DFT results

| formula | case | functional | remark | shortest Ni-Si contact [Å] | shortest Ni-Co contact [Å] | Bader-analysis charge state of the nickel solute (negative = electrons gained) [e] | solute-induced expansion normal to the boundary (relative to the clean boundary) [Å] |
|---|---|---|---|---|---|---|---|
| Ni substituting for Co at the Σ5 (310)[001] symmetric tilt grain boundary in fluorite CoSi2 | 1.12 solute atoms per nm² | DFT-r2SCAN | a lower structure may exist | 2.33 | 2.51 | -0.19 | 0.01 |